| Formula | Symmetry | Functional | Change of the mean refractive index with pressure [10⁻³ per GPa] | Largest stress-optic coefficient [per TPa] | Largest acousto-optic figure of merit for longitudinal sound [10⁻¹⁵ s³/kg] | Largest Brillouin figure n⁷p²/ρv [10⁻⁹ m² s/kg] |
|---|---|---|---|---|---|---|
| cesium iodate (CsIO3) | I-43m | r²SCAN+rVV10 | 38.94 | 42.1 | 101.86 | 804.1 |